PbTiTa₂Se₈ in #8, (001) in-plane biaxial strain of +1.6%
functional: DFT-PBEsol
maximum first-shell bond length around selenium: 2.684 Å
(001) out-of-plane strain: -1.281 %

TaMoSe₄ in #10, under 0.5 GPa pressure
functional: rev-vdW-DF2
maximum first-shell bond length around selenium: 2.591 Å
(V − V0)/V0: -1.220 %

Se in #12, under 6 GPa pressure
functional: DFT (r2SCAN)
maximum first-shell bond length around selenium: 2.989 Å
(V − V0)/V0: -8.462 %

NbWMo2Se8 in Imm2, +0.75% biaxial strain in the (010) plane
functional: PBE+D3(BJ)
maximum first-shell bond length around selenium: 2.590 Å
(010) out-of-plane strain: -0.288 %

SnPtSe4 in C2/m, +2.4% biaxial strain in the (100) plane
functional: PBE+D3(BJ)
maximum first-shell bond length around selenium: 2.748 Å
(100) out-of-plane strain: -4.702 %

Cu₂SeBr₂ in #47, under 4 GPa pressure
functional: r²SCAN+D3(BJ)
maximum first-shell bond length around selenium: 2.341 Å
(V − V0)/V0: -14.18 %

ZnGa₂Se₄ in #40, (001) in-plane biaxial strain of -1%
functional: DFT-PBEsol
maximum first-shell bond length around selenium: 2.489 Å
(001) out-of-plane strain: 1.006 %

Mo₄S₇Se in #6, (001) in-plane biaxial strain of -1.5%
functional: PBE+D3(BJ)
maximum first-shell bond length around selenium: 2.514 Å
(001) out-of-plane strain: 0.533 %

W₄S₇Se in #6, -1% uniaxial deformation along [010]
functional: PBE+D3(BJ)
maximum first-shell bond length around selenium: 2.532 Å
mean strain normal to the load axis: 0.164 %

Sn₄S₅Se₃ in #8, under 2 GPa pressure
functional: PBE+D3(BJ)
maximum first-shell bond length around selenium: 2.692 Å
(V − V0)/V0: -5.490 %

Sn₂Ge₂SeTe₃ in #6
functional: r²SCAN+rVV10
maximum first-shell bond length around selenium: 2.794 Å

In₆Se₇ in #11, under 3 GPa pressure
functional: DFT-PBEsol
maximum first-shell bond length around selenium: 3.021 Å
(V − V0)/V0: -5.925 %

PbGe3Se4 in Cm, +1% biaxial strain in the (010) plane
functional: DFT-PBEsol
maximum first-shell bond length around selenium: 3.199 Å
(010) out-of-plane strain: -0.548 %

Sn₂S₃Se in #8, under 3 GPa pressure
functional: r²SCAN+D3(BJ)
maximum first-shell bond length around selenium: 2.668 Å
(V − V0)/V0: -7.573 %

CuVSSe in #25, (001) in-plane biaxial strain of -1%
functional: DFT-PBEsol
maximum first-shell bond length around selenium: 2.410 Å
(001) out-of-plane strain: 1.518 %

TaSnSe₄ in #10, +1.5% uniaxial deformation along [001]
functional: PBE+D3(BJ)
maximum first-shell bond length around selenium: 2.822 Å
mean strain normal to the load axis: -0.475 %

Cd2SSe in Cm, +0.5% biaxial strain in the (100) plane
functional: DFT-PBE
maximum first-shell bond length around selenium: 2.680 Å
(100) out-of-plane strain: -0.569 %

Mg₄SeTe₃ in #8, (001) in-plane biaxial strain of +3%
functional: DFT-PBE
maximum first-shell bond length around selenium: 2.698 Å
(001) out-of-plane strain: -3.491 %

Bi2Sc2Se3Te3 in Cm, at 1.5 GPa
functional: PBE+D3(BJ)
maximum first-shell bond length around selenium: 3.263 Å
(V − V0)/V0: -6.171 %

PbGeSSe in #6, (001) in-plane biaxial strain of -2.4%
functional: rev-vdW-DF2
maximum first-shell bond length around selenium: 3.292 Å
(001) out-of-plane strain: 1.128 %

MgMnSe₂ in #8, (001) in-plane biaxial strain of +1%
functional: DFT-PBE
maximum first-shell bond length around selenium: 2.615 Å
(001) out-of-plane strain: -1.206 %

alpha-SnSe in #62, +0.75% uniaxial deformation along [010]
functional: rev-vdW-DF2
maximum first-shell bond length around selenium: 2.836 Å
mean strain normal to the load axis: -0.282 %

Al₄Se₃Te₃ in #10, (001) in-plane biaxial strain of +1%
functional: PBE+D3(BJ)
maximum first-shell bond length around selenium: 2.850 Å
(001) out-of-plane strain: -0.607 %

AuNiSe₂ in #38, under 6 GPa pressure
functional: DFT-PBEsol
maximum first-shell bond length around selenium: 2.512 Å
(V − V0)/V0: -7.873 %

MoV₃Se₈ in #12, (001) in-plane biaxial strain of -0.8%
functional: DFT-PBEsol
maximum first-shell bond length around selenium: 2.490 Å
(001) out-of-plane strain: 0.324 %

Nb₂Se₃ in #11, -2.4% uniaxial deformation along [100]
functional: DFT-PBE
maximum first-shell bond length around selenium: 2.920 Å
mean strain normal to the load axis: 0.609 %

Pb₆S₃SeTe₂ in #12, (100) in-plane biaxial strain of +1%
functional: DFT-PBE
maximum first-shell bond length around selenium: 3.156 Å
(100) out-of-plane strain: -0.707 %

Pb2SiSe4 in P21/c, -0.75% biaxial strain in the (001) plane
functional: DFT-PBEsol
maximum first-shell bond length around selenium: 2.293 Å
(001) out-of-plane strain: 0.725 %

In₃Sb₃SeTe₈ in #8, (001) in-plane biaxial strain of +1.6%
functional: PBE+D3(BJ)
maximum first-shell bond length around selenium: 2.776 Å
(001) out-of-plane strain: -2.184 %

Zn₃HgSe₄ in #6, (010) in-plane biaxial strain of -1%
functional: DFT-PBEsol
maximum first-shell bond length around selenium: 2.618 Å
(010) out-of-plane strain: 0.982 %

SnTiO2Se in Pmm2
functional: DFT-PBEsol
maximum first-shell bond length around selenium: 2.704 Å

Mo₃WSe₈ in #44, (010) in-plane biaxial strain of +3.6%
functional: PBE+D3(BJ)
maximum first-shell bond length around selenium: 2.561 Å
(010) out-of-plane strain: -1.373 %